{"formula": "initially bare monoclinic HfO2(-111), then modified (O replaced by 2 F: 0.8 per nm²)", "case": "recoil ejection of HfF from the surface, kick along the outward normal to the group HfF as a whole with ligands that it shared with its neighbours, which has 5 Hf-O, 1 Hf-F and 1 F-Hf bonds to the surface and whose Hf lies 1.23 Å below the highest atom, 1.31 nm² cell at 0 K, one trajectory after a recoil of 19.28 eV", "xc": "r2SCAN molecular dynamics", "remark": "may be off, as the trajectory didn't conserve energy well", "attractive force drawing HfF back to the surface after 13.57 fs [eV/Å]": 6.39, "attractive force drawing HfF back to the surface after 24.88 fs [eV/Å]": 7.07, "attractive force drawing HfF back to the surface after 39.9 fs [eV/Å]": 6.79, "attractive force drawing HfF back to the surface after 56.87 fs [eV/Å]": 6.96, "attractive force drawing HfF back to the surface after 79.72 fs [eV/Å]": 6.02, "attractive force drawing HfF back to the surface after 109.13 fs [eV/Å]": 3.64}